Task: estimate the LAK ΔSCF on r2SCAN geometries result for an O atom (neighbours Ga at 1.87 Å (which has 4 O), In at 2.04 Å (5 O), In at 2.11 Å (4 O); 2.51 Å from the defect) at an O vacancy holding one H (charge -1; as H on metal; the missing O was bonded to 1 Ga and 2 Zn; nearest metals Zn at 1.3 Å, Zn at 1.6 Å, Ga at 1.7 Å, In at 3.1 Å and Zn at 3.5 Å) in low-density amorphous structure of InGaZnO₄ at 5.24 grams per cubic centimetre (remark: not checked against measurements; a learned potential made the glass; metals trap two of the electrons, and in HSE06 such forms are almost never as stable as charge +1; without the cell's charged background, about 0.2 eV higher per unit of positive charge).
Answer: ΔBE(O 1s) relative to the O mean in the defect-free film -0.53 eV